PBE0 gives GaScAl2O6 [R3] (remark: doubtful: it includes the strain energy of another functional's geometry) a ΔE_mix vs. R3 GaAl₃O₆ and R3 GaSc₃O₆ of 37.59 meV atom⁻¹.